DFT results

Formula  Space group  System  Method  Remark  Result
chalcopyrite copper gallium disulfide  -  Fe_{Ga}, 1 of 8 replaced  r²SCAN  -  net spin magnetisation per cell 5 Bohr magnetons; largest single-site spin moment (m_max) 3.592 Bohr magnetons
Ba2La2CoTe2O12  R-3  neutral Te vacancy, 38-atom cell  GGA-PBEsol  -  net spin magnetisation per cell 8 Bohr magnetons; largest single-site spin moment (m_max) 2.683 Bohr magnetons
molybdenum triiodide  Pmmn, #59  Br_{I} (site 2 of 4), 1 of 24 replaced  N12  -  net spin magnetisation per cell 0.000 Bohr magnetons; largest single-site spin moment (m_max) 1.811 Bohr magnetons
davemaoite (calcium metasilicate)  Pm-3m, #221  Ta_{Ca}, 1 of 8 replaced  rVV10  doubtful: the moment doesn't fit the electron count, so bands are partly filled on this k-mesh  net spin magnetisation per cell 2.864 Bohr magnetons; largest single-site spin moment (m_max) 1.874 Bohr magnetons
AgCrTiS4  I212121  Ta substituting for Ti, 1 in 4  GGA-PBEsol  doubtful: the moment doesn't fit the electron count, so bands are partly filled on this k-mesh  net spin magnetisation per cell 11.44 Bohr magnetons; largest single-site spin moment (m_max) 2.671 Bohr magnetons
In₄GaAl₂N₇  Cm, #8  V_{In}× (site 4 of 4), 28-atom simulation cell  AM05  -  net spin magnetisation per cell 3 Bohr magnetons; largest single-site spin moment (m_max) 0.522 Bohr magnetons
CsK4CuO2Se  P4/mmm  Zn substituting for Cu, 1 in 4  DD-r2SCANH  doubtful  net spin magnetisation per cell 1 Bohr magnetons
InAlSe3  Cc  Ge substituting for In, 1 in 6  r2SCAN+D3(BJ)-ATM  -  net spin magnetisation per cell 0.917 Bohr magnetons; largest single-site spin moment (m_max) 0.177 Bohr magnetons
Li2Cu2TiS4  I-42m  neutral Cu vacancy, 36-atom cell  r2SCAN+rVV10  doubtful  net spin magnetisation per cell 0.347 Bohr magnetons; largest single-site spin moment (m_max) 0.059 Bohr magnetons
Al₆PAs₅  C2, #5  V_{As}× (site 3 of 3), 48-atom simulation cell  GGA-PBEsol  doubtful: the moment doesn't fit the electron count, so bands are partly filled on this k-mesh  net spin magnetisation per cell 0.889 Bohr magnetons; largest single-site spin moment (m_max) 0.065 Bohr magnetons
calcium hexafluoroplatinate  R-3, #148  Sb_{Pt}, 1 of 4 replaced  r²SCAN  -  net spin magnetisation per cell 1 Bohr magnetons; largest single-site spin moment (m_max) 0.240 Bohr magnetons
CaFeGaO₄  Cmcm, #63  Liᵢ×, 28-atom simulation cell  N12  doubtful  net spin magnetisation per cell 0.244 Bohr magnetons; largest single-site spin moment (m_max) 3.709 Bohr magnetons
Sr4NiO6  R-3c  neutral Ni vacancy, 44-atom cell  mTASK  -  net spin magnetisation per cell 4 Bohr magnetons; largest single-site spin moment (m_max) 0.495 Bohr magnetons
BaGa₂B₂O₇  Cmcm, #63  V_{Ga}×, 24-atom simulation cell  GGA-PBEsol  -  net spin magnetisation per cell 3 Bohr magnetons; largest single-site spin moment (m_max) 0.626 Bohr magnetons
RuOsTe4  P2/m  neutral Te-on-Os antisite, 24-atom cell  BEEF-vdW  doubtful: the moment doesn't fit the electron count, so bands are partly filled on this k-mesh  net spin magnetisation per cell 0.700 Bohr magnetons; largest single-site spin moment (m_max) 0.088 Bohr magnetons
YSc₇N₈  Fm-3m, #225  V_{Sc}× (site 1 of 2), 32-atom simulation cell  optB88-vdW  doubtful  net spin magnetisation per cell 0.164 Bohr magnetons; largest single-site spin moment (m_max) 0.022 Bohr magnetons
In₄GaAl₃N₈  Cm, #8  V_{Al}× (site 2 of 3), 32-atom simulation cell  r²SCAN  doubtful: the cell, or its vacuum, may be too small for this result  net spin magnetisation per cell 1 Bohr magnetons; largest single-site spin moment (m_max) 0.707 Bohr magnetons
Ga₅Al₂As₄Sb₃  P1, #1  Sb_{Ga}× (site 5 of 5), 42-atom simulation cell  LDA  doubtful  net spin magnetisation per cell 0.246 Bohr magnetons; largest single-site spin moment (m_max) 0.062 Bohr magnetons
Al₃PAs₂  Imm2, #44  Ti_{Al} (next to 2 As and 2 P), 1 of 15 replaced  GGA-PBEsol  -  net spin magnetisation per cell 1 Bohr magnetons; largest single-site spin moment (m_max) 0.656 Bohr magnetons
Ba₂YO₃F  P4/nmm, #129  Rb_{Ba} (5-fold site), 1 of 8 replaced  LDA  doubtful: the moment doesn't fit the electron count, so bands are partly filled on this k-mesh  net spin magnetisation per cell 0.894 Bohr magnetons; largest single-site spin moment (m_max) 0.171 Bohr magnetons
β-lutetium pyrosilicate  -  Nb_{Si}, 1 of 6 replaced  WC  -  net spin magnetisation per cell 1 Bohr magnetons; largest single-site spin moment (m_max) 0.651 Bohr magnetons
InSiS3  -  neutral Si-on-In antisite in a sheet, 30-atom cell  LAK  -  net spin magnetisation per cell 1 Bohr magnetons; largest single-site spin moment (m_max) 0.235 Bohr magnetons
Cs₃RbAu₂Sb₂  Pm, #6  Se_{Sb} (site 2 of 2), 1 of 8 replaced  GGA-PBEsol  doubtful  net spin magnetisation per cell 0.245 Bohr magnetons; largest single-site spin moment (m_max) 0.015 Bohr magnetons
SiC₂N₄  Pn-3m, #224  Pt_{Si}, 1 of 8 replaced  vdW-DF2  -  net spin magnetisation per cell 4 Bohr magnetons; largest single-site spin moment (m_max) 1.670 Bohr magnetons